{"formula": "Ni(CO)4* → Ni(CO)3* + CO* on Ni/Si-terminated NiSi(111) with 5.2 Si/nm² preadsorbed", "case": "surface cell area 1.16 nm²", "xc": "rev-vdW-DF2", "remark": "this method missed its lab check on clean surfaces' barriers; the barrier may be far too high, as the top wasn't joined to the reactant; no saddle, as the path falls straight to the products", "proposed-path peak energy vs. separately adsorbed products [eV]": 1.20, "highest energy on the proposed pathway, relative to the vapour-phase reactant [eV]": -0.18}
{"formula": "elementary step O3* → O2* + O* on O-covered Ir(111) with 5.8 preadsorbed O atoms per nm²", "case": "surface cell area 1.03 nm²", "xc": "optB88-vdW//rev-vdW-DF2", "remark": "the same calculation in rev-vdW-DF2 missed its lab check on clean surfaces' barriers; no saddle was found on the path", "proposed-path peak energy vs. separately adsorbed products [eV]": 1.75, "highest energy on the proposed pathway, relative to the vapour-phase reactant [eV]": -2.53}
{"formula": "reaction Mo((CH3)3CN)* → Mo* + (CH3)3CN* on Mo(110) precovered with 10.7 O per nm²", "case": "surface cell area 1.12 nm²", "xc": "optB88-vdW//rev-vdW-DF2", "remark": "the same calculation in rev-vdW-DF2 missed its lab check on clean surfaces' barriers; the layer has a lower arrangement that the search missed; the layer rearranges into a higher form than its reference, and a lower one may exist; no saddle, and the path may rise further", "proposed-path peak energy vs. separately adsorbed products [eV]": 0.79}
{"formula": "O3(ads) → O2(ads) + O(ads) on Ru(0001) at a PhEt precoverage of 1.3 nm⁻²", "case": "1.59 nm² cell, PhEt: ethylbenzene", "xc": "RPBE//rev-vdW-DF2", "remark": "an adsorbed state may be short-lived; no saddle, as the path falls straight to the products; a reactant or product has no intact minimum", "proposed-path peak energy vs. separately adsorbed products [eV]": 3.23}
{"formula": "the reaction Si2H6* → SiH3SiH2* + H* on Si-terminated C54-TiSi2(111) precovered with 4.4 CH3CH(CH3)O per nm²", "case": "1.36 nm² cell", "xc": "r2SCAN+rVV10//rev-vdW-DF2", "remark": "the same calculation in rev-vdW-DF2 missed its lab check on clean surfaces' barriers; the surface itself rearranges; the layer rearranges into a higher form than its reference, and a lower one may exist; an adsorbed state may be short-lived; the layer has a lower arrangement that the search missed; counts from the reactant's rearranged layer; the top may be too high, as its layer is in a higher form than the reactant's; the search may have missed a lower arrangement of the layer; the barrier may be far too high, as the top wasn't joined to the reactant; no saddle, as the path falls straight to the products; further bonds break past the saddle", "proposed-path peak energy vs. separately adsorbed products [eV]": 0.39}